First-principles data

Calculations on the substitutional Ru-S pair (both on Cu sites) in copper (Fm3̄m) (108 atoms in the defect-free supercell) with RPBE on rescaled r2SCAN geometries (remark: not checked against measurements; only an order of magnitude, with no vibrational entropy) yield a log₁₀ K_pair at 100 °C (dilute-limit equilibrium ratio of pair concentration to the product of isolated-solute concentrations, all per host atom) of 3.8 and a log₁₀ K_pair at 400 °C (dilute-limit equilibrium ratio of pair concentration to the product of isolated-solute concentrations, all per host atom) of 2.7.

Calculations on the interstitial-interstitial N–O complex in copper dialuminide (I4/mcm) (theta phase, supercell of 96 atoms when defect-free) with r²SCAN (remark: not checked against measurements; only an order of magnitude, with no vibrational entropy) yield a log₁₀ K_pair at 100 °C (dilute-limit equilibrium ratio of pair concentration to the product of isolated-solute concentrations, all per host atom) of 2.8 and a log₁₀ K_pair at 400 °C (dilute-limit equilibrium ratio of pair concentration to the product of isolated-solute concentrations, all per host atom) of 1.9.